Compound	Case	Theory	Remark	Trap energy E$_T$ − E$_V$ for the +3/+2 transition, with respect to the a-La$_2$O$_3$ valence band [eV]
an O vacancy with added H near the interface of amorphous La2O3 on amorphous SiO2	6.1 Å into the amorphous La2O3 from interface 1	HSE06	one site in one model; a metastable level; the passivant doesn't stay bonded at the defect; its depth differs with its charge; this method missed its lab check	3.37